Simulation summary

PBE0-D3(BJ) on r2SCAN+rVV10 geometries gives the reaction P=O + NH3 → P(NH2)-OH of one molecule with one P=O bond in phosphosilicate glass (P/Si molar ratio 0.125, simulated as Si32P4O74) (at one 1.45 Å bond picked for a low transition state and for a low product, with the attacked P bonded to 4 O, and the double bond's O to 1 P) (remark: barely checked against measurements; the glass is a bond-switching model; other bonds change too; probably about 0.2 eV too low, to judge by coupled cluster on molecules; includes the molecule's move from another atom, where it may react more easily) an activation barrier (from the molecule's lowest state beside the bond) of 2.01 eV.
RPBE//r2SCAN+rVV10 predicts that the etch step (*Si)(*SiH)2SiH + HBr(g) → (*Si)(*SiH)2SiBr + H2(g) (HBr replacing H) on Si(110) with a monolayer of H (one on each outermost Si atom) (1.25 nm² cell) (remark: r2SCAN+rVV10 missed its lab check on barriers) has an activation barrier (from the adsorbed state) of 1.34 eV, a transition-state energy (relative to the separated reactants) of 1.38 eV and a reverse barrier (from the adsorbed products) of 0.97 eV.
rev-vdW-DF2//r2SCAN+rVV10 predicts that the ligand transfer F* + SiCl2(CH3)2 → Cl* + SiFCl(CH3)2, which hands Cl to a top Sn atom (originally bonded to 6 F) on SnF4(001) (1.65 nm² cell) (remark: r2SCAN+rVV10 missed its lab check on barriers; a higher saddle may lie on the way) has an activation barrier (from the adsorbed state) of 0.90 eV, a transition-state energy (relative to the separated reactants) of 0.36 eV, a reverse barrier (from the adsorbed products) of 1.47 eV and an overall barrier (largest rise from any state to a later one, desorption included) of 0.90 eV.
rev-vdW-DF2//r2SCAN+rVV10 predicts that the reaction H* + H* → H2(g) (recombinative desorption) at two neighbouring top atoms (Ga-H and Ga-H) on H-precovered Al0.25Ga0.75N(0001) (H on three top atoms in four, 1.04 nm² cell) (remark: r2SCAN+rVV10 missed its lab check on barriers; one random arrangement of the alloy) has an activation barrier of 2.38 eV and a reverse barrier (from the adsorbed products) of 0.33 eV.
rev-vdW-DF2//r2SCAN+rVV10 predicts that the reaction O-H* + HfCp(OMe)3 → O-Hf(OMe)3* + CpH (HfCp(OMe)3 = (cyclopentadienyl)trimethoxohafnium) on amorphous Al2O3 with 7.2 OH per nm² (1.11 nm² cell) (remark: r2SCAN+rVV10 missed its lab check on barriers; a higher saddle may lie on the way; a lower path may exist; crowded by its periodic images; one patch of a glass that a learned potential made; other bonds change too; the slab has a lower form) has an activation barrier (from the adsorbed state) of 1.04 eV and a transition-state energy (relative to the separated reactants) of -0.59 eV.
HSE06-D3(BJ)//r2SCAN+rVV10 gives the reaction Si-H* + aniline → Si-NHPh* + H2 on (0001)-oriented 4H-SiC whose topmost Si atoms each carry one chemisorbed H (0.98 nm² cell) (remark: r2SCAN+rVV10 missed its lab check on barriers; on the hexagonally stacked one of this polytype's two terraces) an activation barrier (from the adsorbed state) of 1.96 eV and a transition-state energy (relative to the separated reactants) of 1.38 eV.
HSE06-D3(BJ)//r2SCAN+rVV10 predicts that the reaction MoF6 → MoF5* + F* at a full inhibitor layer of bis(dimethylamino)dimethylsilane (bound by SiMe2(NMe2)2 + H* → SiC4H12N* + C2H7N; 2.1 per nm²) on a-SiO2 slab with 4.1 surface OH per nm² (1.45 nm² cell) (remark: not checked against measurements; its electronic state is in doubt; one patch of a glass that a learned potential made; the slab has a lower form) has an activation barrier (from the adsorbed state) of 1.89 eV.
rev-vdW-DF2//r2SCAN+rVV10 predicts that the etch step (*Si)SiF3 + HF(g) → *SiH + SiF4(g) (HF breaking the last Si-Si back bond; once the site has reacted with 2 HF) on (100) surface of Si0.5Ge0.5 in the 2×1 reconstruction with one H at each end of every dimer (at the Si that starts bonded to F at 1.58, F at 1.59, F at 1.59 and Si at 2.33 Å, whose 2.33 Å bond breaks, 1.22 nm² cell) (remark: r2SCAN+rVV10 missed its lab check on barriers; one random arrangement of the alloy) has an activation barrier (from the adsorbed state) of 1.40 eV and a transition-state energy (relative to the separated reactants) of 1.16 eV.